Simulation summary

* Si(100)-2×1 saturated with coadsorbed NH2 and H (one pair per dimer, all NH2 on one side of the row), reaction N-H* + Si2Cl6 → N-Si(SiCl3)Cl2* + HCl (first ligand exchange; SiCl3 = trichlorosilyl), 1.18 nm² supercell: HSE06-D3(BJ)//r2SCAN+rVV10 (remark: r2SCAN+rVV10 missed its lab check on barriers) activation energy Ea measured from the adsorbed state 0.26 eV, energy of the activated complex with the isolated reactants taken as zero -0.60 eV, back-reaction barrier from the surface-bound products 0.63 eV, maximum rise in energy from any state to a later one on the full reaction and desorption profile 0.81 eV
* amorphous SiO2, reaction Si-O + HCl → Si-Cl + H-O of one molecule with one Si-O bond, at the bond with the lowest transition state found: r2SCAN on r2SCAN+rVV10 geometries (remark: barely checked against measurements; a learned potential made the glass; probably about 0.2 eV too low, to judge by coupled cluster on molecules; a higher saddle may lie on the way) E_act with respect to the molecule's most favorable state next to the bond 1.03 eV
* β-Si3N4(0001) with 6.0 NH2 and 6.0 NH per nm², reaction N-H* + N-SiH(NMe2)2* → (N)2SiH(NMe2)* + HNMe2 (later ligand exchange; following N-H* + SiH(NMe2)3 → N-SiH(NMe2)2* + HNMe2; the grafted Si is bonded to one NH of the surface), 1.50 nm² cell: r2SCAN+rVV10 (remark: this method missed its lab check on barriers; a lower path may exist; may be largely strain) activation energy 2.37 eV, Eb,rev from an intermediate state 1.32 eV, maximum uphill energy along the full pathway through desorption, from any state to any later one 2.37 eV
* clean Si(001)-2×1, with its top layer of Ge, reaction Ge2H6(g) → GeH3* + GeH3* (dissociative adsorption; the two halves go to facing atoms of two dimer rows) at whichever two nearby dimer atoms give the lowest path (bare Ge and bare Ge), 2.36 nm² cell: r2SCAN+rVV10 (remark: this method missed its lab check on barriers) Ea from the adsorbed state 0.63 eV, ΔE‡ measured from the infinitely separated reactants 0.00 eV, barrier for the reverse reaction 1.49 eV, overall kinetic barrier (largest cumulative energy climb between any state and a later one) 0.63 eV